Computed values

1. trigonal TlBiTe2 (P-3m1): r²SCAN+rVV10 mean atomic volume 35.3 Å³ per atom
2. CaCoOsSi2 (I-4m2): r2SCAN mean atomic volume 16.0 Å³ per atom